WTi2IrO8 [Cmm2], neutral Ti vacancy (site 2 of 2), 24-atom cell by optB86b-vdW → density of states within about 0.4 eV of the Fermi energy 0.386 states/eV per atom
silver(I) chloride [P4<sub>2</sub>/mnm, no. 136] by PBEsol+D3(BJ) → computed direct band gap 1.055 eV [measured: AgCl (Fm-3m): smallest direct gap = 5.15 eV (single crystal, direct transition at zone centre)]
Al<sub>8</sub>Ir<sub>2</sub>Mo [Immm, no. 71], neutral aluminum antisite on the iridium site, 44-atom simulation cell, with respect to the elemental phases by r2SCAN+rVV10 → formation energy 4.37 eV
(10-11)-oriented lanthanum yttrium oxide surface [P6/mmm, no. 191], 12.1 Å thick by HSE06 hybrid DFT → computed direct band gap 3.536 eV
β-Mn-type Al<sub>2</sub>Mo<sub>3</sub>C, oxygen atom occupying a carbon lattice site, 1 in every 4 substituted by HSE06 hybrid DFT → density of states within about 0.4 eV of the Fermi energy 0.517 states/eV per atom
NiRuHfSi<sub>2</sub> [I-4m2, no. 119] by GGA-PBEsol → elastic modulus C<sub>33</sub> 349.6 GPa, elastic modulus C<sub>44</sub> 93.11 GPa, Poisson's ratio (Voigt–Reuss–Hill average) 0.297, polycrystalline longitudinal sound velocity 5.960 km/s, v<sub>t</sub> (polycrystal) 3.203 km/s, Debye temperature from elastic constants 440.5 K
strontium orthostannate [Cmce, no. 64], iridium atom occupying a tin lattice site, 1 in every 4 substituted by vdW-DF2 → total spin magnetic moment of the cell 1 Bohr magnetons, largest local spin magnetic moment μ<sub>spin</sub> 0.621 Bohr magnetons
Sn<sub>3</sub>GaMg<sub>4</sub>Ba<sub>2</sub> [P-4m2, no. 115], neutral missing magnesium atom (site 3 of 3), 30-atom simulation cell, with respect to the elemental phases by SOGGA11 (remark: doubtful: it includes the strain energy of another functional's geometry) → formation energy 1.03 eV
SnSi6C [Cm], (010) surface, 5.5 Å film by rev-vdW-DF2 → ionization potential 5.04 eV
(100)-oriented Au<sub>2</sub>RhSc surface [I-4m2, no. 119], 6.1 Å thick by BLYP → density of states within about 0.2 eV of the Fermi energy 0.587 states/eV per atom
IrZrHf<sub>2</sub>N [Cmcm, no. 63] by HSE06 hybrid DFT → density of states within about 0.4 eV of the Fermi energy 0.309 states/eV per atom
lithium niobite [R3m, no. 160] by GGA-PBEsol → formation energy from the elements -2.47 eV per atom